First-principles data

Sn14GeC (F-43m) by PBE+D3(BJ) -> formation enthalpy 0.2 eV/atom
CaCdF<sub>4</sub> (R-3m, #166) by DFT-PBE (remark: doubtful: it includes the strain energy of another functional's geometry) -> formation enthalpy -3.0 eV/atom
Hf<sub>2</sub>S<sub>6</sub>Zr (C2/m, #12) by DFT-PBE (remark: doubtful: it includes the strain energy of another functional's geometry) -> formation enthalpy -1.6 eV/atom
ordered TiGa<sub>0.5</sub>Al<sub>0.5</sub> (Pmmm, #47) by PET-OMat-S (machine-learned potential) -> formation enthalpy -0.4 eV/atom